Sc3NiGa3Ge2 [No. 189], (10-10)-oriented surface, film thickness 5.7 Å by HSEsol => DOS within ~0.2 eV of EF 0.271 states/eV per atom
Hf5N4 [No. 87], (101)-oriented surface, film thickness 11.5 Å by DFT (r2SCAN) => DOS within ~0.2 eV of EF 0.437 states/eV per atom
Nb2Ni [I4/mcm], (100) surface, 6.2 Å film by DFT (LDA) => DOS within ~0.2 eV of EF 1.504 states/eV per atom
ScZr4Cu [No. 123], (101)-oriented surface, film thickness 12.3 Å by hybrid DFT (HSE06) => DOS within ~0.2 eV of EF 0.835 states/eV per atom
SrCu3 [No. 166] by DFT (PBEsol) => DOS within ~0.2 eV of EF 0.404 states/eV per atom, average electron speed at the Fermi level 6.448 10⁵ m/s
Ni6Zn8Ga [No. 148], (0001)-oriented surface, film thickness 9.7 Å by hybrid DFT (HSE06) => DOS within ~0.2 eV of EF 0.412 states/eV per atom
Rh2In2Sn [No. 127] by hybrid DFT (HSE06) => DOS within ~0.2 eV of EF 0.357 states/eV per atom
LaNbSi3 [No. 194], (11-20)-oriented surface, film thickness 12.4 Å by SG4 => DOS within ~0.2 eV of EF 0.671 states/eV per atom
Co2Pt2NiAl, (010) film, about 7 Å thick (on the ordered crystal's own axes), with Cu for the outermost Al by HISS => DOS within ~0.2 eV of EF 0.223 states/eV per atom, spin polarization near the Fermi level -1.59 %, largest local magnetic moment (spin contribution) 2.556 Bohr magnetons
MgNi2P2 [I4/mmm], (100) surface, 7.6 Å film by DFT (r2SCAN) => DOS within ~0.2 eV of EF 0.447 states/eV per atom
Hf5C4N [C2/m], (100) surface, 18.7 Å film by BEEF-vdW => DOS within ~0.2 eV of EF 0.297 states/eV per atom
CaFe2SiP [I4mm], (100) surface, 3.9 Å film by DFT (r2SCAN) => DOS within ~0.2 eV of EF 0.370 states/eV per atom, spin polarization near the Fermi level -5.28 %, largest local magnetic moment (spin contribution) 2.378 Bohr magnetons